DFT results

MgSr4O5 (#139) was studied in TPSS, where its hole effective mass (harmonic mean over directions) equals 0.997 m₀.
Within r2SCAN, AlAgGeO4 (#5) (remark: doubtful) is found to have a hole effective mass (harmonic mean over directions) of 4.656 m₀.